Simulation summary

* LaInTe (P4/nmm): r²SCAN+rVV10 magnetic moment 0.0 μ_B/atom
* Ti3NbCd2AlPbC2 (R-3m): r²SCAN+rVV10 magnetic moment 0.0 μ_B/atom
* ScTi3Sn7SbO16 (C2/m): DFT-r2SCAN magnetic moment 0.0 μ_B/atom
* Ni29Ir2O32 (R-3m): r²SCAN+U magnetic moment 0.0 μ_B/atom
* Ni2Se (P4/nmm): revTPSS magnetic moment 0.0 μ_B/atom
* Ag8Al7MoF32 (P-1): DFT-r2SCAN (remark: the magnetic order is undecided) magnetic moment 0.1 μ_B/atom
* Hf3Si4AsTe (Amm2): DFT-r2SCAN magnetic moment 0.0 μ_B/atom
* Rh3SbTe2 (P63/mmc): r²SCAN+rVV10 magnetic moment 0.0 μ_B/atom
* CsHf8Cu4Si8P4Se4Br (Cmmm): r²SCAN+rVV10 magnetic moment 0.0 μ_B/atom
* Cs2SnWN4 (I-4): r²SCAN+rVV10 magnetic moment 0.0 μ_B/atom
* Cs2MnAl(CN)6 (Fm-3m): r²SCAN+rVV10 magnetic moment 0.0 μ_B/atom
* Cs2SrCaBr6 (P21/c): DFT-r2SCAN magnetic moment 0.0 μ_B/atom